First-principles data

formula; space group; system; theory; remark; result
melt-quenched amorphous InGaZnO4 (quench rate 270 K/ps); -; "Ga atom (bonded to 4 O; 3.01 Å from the defect) at an O vacancy holding one H (charge +1; as H on metal; the missing O was bonded to 2 In and 1 Ga; nearest metals Ga at 1.9 Å, In at 2.1 Å, In at 2.5 Å, Ga at 3.5 Å and In at 3.5 Å)"; HSE06 on r2SCAN geometries; "such values missed their lab check; a learned potential made the glass"; NQCC C_Q for Ga-71 20.4 MHz
m-HfO2 (110) slab in vacuum (P21/c, 12 cation layers); -; unpassivated; r2SCAN+rVV10; not checked against measurements; "effective co-ordination number of cation layer 1, counting inwards from each face and averaging the two 5.3; effective co-ordination number of cation layer 2, counting inwards from each face and averaging the two 6.5; effective co-ordination number of cation layer 3, counting inwards from each face and averaging the two 6.7; effective co-ordination number of cation layer 4, counting inwards from each face and averaging the two 6.7; effective co-ordination number of cation layer 5, counting inwards from each face and averaging the two 6.8; effective co-ordination number of cation layer 6, counting inwards from each face and averaging the two 6.8"
aluminum–lanthanum neutral-atom pair in isolation; -; lowest-energy state found, zero impact parameter, as a function of c.m. collision energy; scalar-relativistic MP2; not checked against measurements; "minimum interatomic separation R_min in a collision at 1000 eV 0.552 angstrom; minimum interatomic separation R_min in a collision at 3000 eV 0.3718 angstrom"
TiB2; P6/mmm, #191; interstitial oxygen (O_i), P_H2O = P_H2 = 1 bar, solid solution only, compounds not considered; r2SCAN+rVV10 on rescaled r2SCAN geometries; not checked against measurements; "log10 of the equilibrium concentration of dissolved O in atoms per host atom at 100 °C -65.5; log10 of the equilibrium concentration of dissolved O in atoms per host atom at 400 °C -37.4; log10 of the equilibrium concentration of dissolved O in atoms per host atom at 800 °C -24.2"
HCN on the (111) surface of rhodium; -; -; rev-vdW-DF2; -; "adsorption-induced change in zero-point energy 0.05 eV; q_Bader(ads) -0.48 e; adsorption-induced work function shift Δφ for a surface area of 1.01 nm² per adsorbate -0.16 eV; largest harmonic frequency of the adsorbed species 2983 cm-1"
initially bare TiN(100), then modified (N replaced by 2 O: 1.4 per nm²); -; recoil ejection of O from the surface, single trajectory, topmost O bonded to 1 surface Ti atom and given 8.362 eV of kinetic energy along the outward normal, 0.71 nm² supercell, T = 0 K; r2SCAN molecular dynamics; -; "potential energy change at 5.7 fs 2.59 eV; potential energy change at 13.02 fs 4.81 eV; potential energy change at 20.68 fs 5.84 eV; potential energy change at 32.07 fs 6.70 eV; potential energy change at 46.01 fs 7.16 eV; potential energy change at 59.14 fs 7.29 eV"
a-SiC:H with 42 at.% H (modeled as Si40C44H60); -; one CO molecule; transition-state theory on rev-vdW-DF2 on r2SCAN+rVV10 geometries; "not checked against measurements; the glass is a bond-switching model; for the intact gas, which may also react with the glass; uncertain by an order of magnitude or more; a real film may be far more permeable; in some cells a lower path may be missing"; "log10 of the permeation coefficient in mol/(m·s·Pa) (low-pressure limit, 25 °C, median of 5 cells) -46.7; log10 of the permeation coefficient in mol/(m·s·Pa) (low-pressure limit, 200 °C, median of 5 cells) -35.2; log10 of the permeation coefficient in mol/(m·s·Pa) (low-pressure limit, 400 °C, median of 5 cells) -29.3"
GaN; -; interstitial cobalt (Co_i), charge +2, spin 3/2, about C3v symmetry, nucleus: Ga with 4 N at 1.90 to 2.02 Å and 1 Co at 2.58 Å, 2.58 Å from the atom with the most spin, mean of 3 alike; PBEsol on HSE06 geometries; the sign means little, as η is near 1; ⁶⁹Ga quadrupole coupling constant -26.1 MHz
oxygen vacancy near the a-HfO2/a-In3GaZn2O8 interface; -; a-In3GaZn2O8 side, 6.4 Å from interface 1, local coordination 1 Ga + 2 In + 1 Zn, Fermi level at the valence band maximum of a-In3GaZn2O8, O2 molecule reference; HISS; "one site in one model; a lower structure may be missing; not checked against measurements"; formation energy, charge state +2 -3.20 eV
pristine Ru(0001) slab; -; band of the antisymmetric C-H stretch of CH3 bonded to Ru and Si (2 modes per cell) at the reacting site before the step Cl* + SiMe3* → SiMe3Cl (earlier: SiMe3Cl dissociates at its bond to Cl), supercell cross-section 1.0 nm²; GGA-PBEsol; not checked against measurements; infrared intensity I⊥ (per cell, field perpendicular to the surface plane) 0.7 km/mol
PtAl2; Fm-3m, #225; interstitial chlorine (Cl_i), a further low-energy defect structure, host Al dislodged to an off-lattice position by Cl taking its site, 4 Pt and 4 Al around the Cl atom, which lies 0.41 Å from the closest ideal Al site; PBEsol on rescaled r2SCAN geometries; "not checked against measurements; a lower, broken-up form of the interstitial isn't counted"; energy above the r2SCAN ground-state configuration (Cl coordinated by 3 Pt and 4 Al, host Al displaced from its lattice position, ZPE not included) 0.01 eV
an O vacancy in a stack of amorphous Ta2O5 between TiN(001) electrodes with 5.2 more O per nm²; -; 10.5 Å from the electrode's outer plane at interface 1, in the amorphous Ta2O5, at a site bonded to 2 Ta, 8.6×10¹³ per cm²; LAK; "one site in one model; a lone defect's would differ; not checked against measurements"; "defect formation energy, EF set by the metal electrode, μ from the total energy of the O2 molecule 4.29 eV; energy change for transferring the O from this site into the electrode in place of an inner N, which shifts towards or into the interface (negative when favourable) 4.64 eV; energy change on transferring O from this site to a pre-existing N vacancy in the gate metal (negative if favorable) -0.31 eV; energy cost of taking O from this site to the nearer interface (negative = energy gain) 2.72 eV"
cleavage of Ni(CH2CHCH2)(CH2CHCH)* into Ni(CH2CHCH2)* and CH2CHCH* on δ-Ni2Si(100) terminated by Ni (axis convention b < a < c); -; -; optB88-vdW//rev-vdW-DF2; "the same calculation in rev-vdW-DF2 missed its lab check; the saddle has no imaginary mode on a rigid slab"; intrinsic activation energy of the surface step, from the adsorbed reactant 0.37 eV
amorphous In-Ga-Zn-O (In:Ga:Zn = 4:1:1); -; O atom (bonded to 1 In, 1 Ga and 1 Zn at 1.81 to 2.08 Å), defect-free, melt-quenched sample 2; HSE06 on r2SCAN geometries; "such values missed their lab check; a learned potential made the glass"; C_Q(¹⁷O) 5.27 MHz
pristine cobalt (0001) substrate; -; "surface Co atom (bonded to H and 9 Co; level with the adsorbate-free surface's top heavy atom; one of 2 alike) beside reacted RuCp2 (split into C10H9Ru (on Co) and H (on Co)), surface concentration Γ = 1.19 nm⁻²"; RPBE ΔSCF on r2SCAN+rVV10 geometries; "its lab check passed, but had no case like this; other products may be lower; about the mean of a spin-split line"; ΔEB(Co 2p3/2) relative to the substrate line -0.15 eV
one Ga atom on free-standing monolayer 1H-MoS2 with one S vacancy in the upper face; -; where it lands from above, in a periodic sheet of 80 atoms; HSE06+rVV10 on r2SCAN+rVV10 geometries; -; "E_HOMO − E_vac (atom side) -5.77 eV; LUMO energy referenced to vacuum at the atom-bearing face -4.65 eV"
an isolated pair of neutral H and Pd atoms; -; lowest electronic state found, classical scattering by the repulsive part of the potential, by centre-of-mass energy; scalar-relativistic CCSD(T); not checked against measurements; "diffusion cross-section Q⁽¹⁾ at E = 100 eV 1.02 Å²; diffusion cross-section Q⁽¹⁾ at E = 300 eV 0.510 Å²; diffusion cross-section Q⁽¹⁾ at E = 1000 eV 0.184 Å²; diffusion cross-section Q⁽¹⁾ at E = 3000 eV 0.0588 Å²"
an adlayer of Cp on Al/Sc-terminated Al3Sc(111); -; 2.03 nm² cell; optB88-vdW//rev-vdW-DF2; "not checked against measurements; the surface itself rearranges"; "average formation energy per adsorbed species at 3.0 per square nanometre, relative to CH4 and H2 in the gas phase 4.53 eV; average formation energy per adsorbed species at 3.4 per square nanometre, relative to CH4 and H2 in the gas phase 4.56 eV"
gaseous CoCl2Br; -; name: bromodichlorocobalt; PBE0-D3(BJ)//ωB97X-D3(BJ); not checked against measurements; "IP_vert 10.71 eV; ionization energy (adiabatic, cation rearranged) 10.32 eV; electron affinity E(optimized neutral) − E(optimized anion) 4.29 eV"
the third intermediate in the aqueous oxidation of the Si-Si bond of SiF3-SiH3 (a cluster model of silicon) by HO2⁻; -; "3 further explicit waters, etchant at 1 mol/L, multistep oxidation; at this point: adduct"; B3LYP-D4/C-PCM; -; Si–Si distance to the leaving group 2.385 angstrom
gas-phase reaction Al(C2H5)2(acac) → Al(C2H5)2 + acac; -; acac: acetylacetonate; a collision-limit estimate on ωB97M(2)//PBE0-D3(BJ) with Lindemann falloff; not checked against measurements; log10 of the upper-bound rate coefficient in s⁻¹ (300 °C, 100 Pa N2 buffer gas) -31.1
NiAl; Pm-3m, #221; vacancy-mediated gallium diffusion, occupying the Al lattice site, associated with a missing Al atom; r²SCAN; "not checked against measurements; an upper bound; activation energies built on it missed their lab check"; "barrier to long-range 3D migration 2.08 eV; highest saddle-point energy for solute jumps, relative to the most stable solute–vacancy pair 1.69 eV"
dried amorphous SiO2 with 1.4 × 10¹⁴ free OH/cm² and strained, exposed surface Si; -; reaction SiH3Cl → SiH3* + Cl* (opening one of the surface's Si-O bonds), simulation cell cross-section 1.45 nm²; r2SCAN+rVV10; "this method missed its lab check on barriers; an unconfirmed saddle; one patch of a glass that a learned potential made; the slab has a lower form"; "reaction barrier from the adsorbed state 0.32 eV; ΔETS (vs. separated reactants) -0.17 eV"
2×1-reconstructed Si(001) with rebonded SB steps and no spectator adsorbates; -; reaction Cl* + H* → HCl(g) (recombinative desorption) at two neighbouring rebonded atoms at a step's foot (Si-Cl and Ge-H), periodic surface cell, 4.73 nm²; r2SCAN+rVV10; "this method missed its lab check on barriers; a structure isn't fully relaxed; no saddle was found; the steps were kept buckled, though a level form with spins is lower in some methods"; activation energy 2.62 eV
Ta2Be17; R-3m; r2SCAN structure; r2SCAN + SOC + Boltzmann transport with a constant mean free path; the same calculation in r2SCAN missed its lab check; "ordinary RH (B ∥ a, B → 0, 295 K) 3.89 ×10⁻¹⁰ m³/C; ordinary Hall resistivity per unit field ρH/B at 295 K for weak B along c (negative for electron-like conduction) 0.715 ×10⁻¹⁰ m³/C; orientationally averaged weak-field ordinary Hall coefficient at 295 K 2.83 ×10⁻¹⁰ m³/C"
amorphous Si3N4 with 4.3 NH2 and 4.3 NH per 100 Å² of surface; -; "reaction ZrCp(NMe2)3 → ZrC11H23N3* (in which the surface's N-Si bond parts; ZrCp(NMe2)3 = (cyclopentadienyl)tris(dimethylamido)zirconium), supercell area 1.16 nm², p_gas = 10 Pa"; transition-state theory on optB88-vdW//r2SCAN+rVV10; "r2SCAN+rVV10 missed its lab check on sticking probabilities; its edge-sharing tetrahedra may be unusually reactive; one patch of a glass that a learned potential made; other bonds change too; the slab has a lower form; with estimated vibrations"; "log10(r_net / s⁻¹) per site at 150 °C, competing reactions neglected -9.1; log10(r_net / s⁻¹) per site at 250 °C, competing reactions neglected -8.1; log10(r_net / s⁻¹) per site at 350 °C, competing reactions neglected -7.5; log10(r_net / s⁻¹) per site at 450 °C, competing reactions neglected -7.0"
pristine (111) facet of Au; -; ordered monolayer of the thiol C11H25NS (R-SH → RS* + ½ H2, R = 11-aminoundecyl), 4.58 molecules/nm², 1 per cell; optB88-vdW on rev-vdW-DF2 geometries; "not checked against measurements; without the metal adatoms that real thiolates bind; without the herringbone reconstruction"; grafting energy per molecule from the vapour onto the ungrafted surface (favourable when negative) -1.91 eV
dissociative electron attachment to gas-phase WO2Cl2 yielding WO2Cl⁻ + Cl; -; -; B2GP-PLYP-D3(BJ)//ωB97X-D3(BJ); not checked against measurements; thermochemical reaction threshold ΔE(0 K) 2.21 eV
Σ9 (114)[1-10] symmetric tilt grain boundary in bcc V; -; -; LDA + Landauer transport; "the same calculation in r2SCAN missed its lab check; its magnetic state is unsure; may not be converged"; "spin-up resistance-area product 1.18 fΩ m²; spin-resolved specific resistance (spin down) 1.18 fΩ m²"
amorphous In-Ga-Zn oxide (In:Ga:Zn = 1:2:1); -; O atom (bonded to 1 In and 2 Ga at 1.81 to 2.20 Å), defect-free, quenched sample 4; r2SCAN with semicore states; "such values missed their lab check; a learned potential made the glass"; C_Q(¹⁷O) -3.82 MHz
chlorine-terminated Si(001)-2×1 surface with SB steps in the rebonded configuration; -; "reaction SiH4(g) + Cl* → H* + SiH3Cl(g) (exchange with a surface group; the two bonds swap partners) at a surface Si atom that is rebonded to a step, periodic surface cell, 4.73 nm²"; ωB97M-V//r2SCAN+rVV10; not checked against measurements; "E_ads before reaction (negative = bound) -0.34 eV; E(separated products) − E(separated reactants) -0.04 eV; ΔE_rxn from the separated reactants to the adsorbed products, prior to desorption -0.25 eV; desorption energy of the gaseous product 0.21 eV"
wurtzite AlN co-doped with Mg (25% of cation sites) and Ti (25% of cation sites); -; stress-free, Al24Mg12Ti12N48 SQS supercell, one configuration, monodomain; LDA; not checked against measurements; "e33 piezoelectric coefficient 2.37 C/m2; e31 piezoelectric coefficient -0.65 C/m2; e15 piezoelectric coefficient -0.23 C/m2; piezoelectric stress constant e31,f of a clamped thin film -2.32 C/m2"